Calculated properties

When triclinic C13H19ClGeN2 (P-1) is calculated with r²SCAN+rVV10, the energy above hull is 141 meV/atom, the cohesive energy is 4.56 eV/atom and the density is 1.58 g/cm³.
We ran HSE06 on monoclinic IrLaSr2O6 (C2/m) and found that its sizes of the largest moments within atomic spheres (Ir) is 0.92 μB and its sizes of the largest moments within atomic spheres (O) is 0.17 μB.
We ran r²SCAN on tetragonal RhCuSr2O6 (I4/m) and found that its site moments (Cu) is 0.78 μB and its site moments (Rh) is 1.16 μB.
When orthorhombic RuCoFeV (Pmmm) is calculated with r²SCAN, the wavelength (dip in reflectance) is 480 nm and the reflectance (dip in reflectance) is 57 %.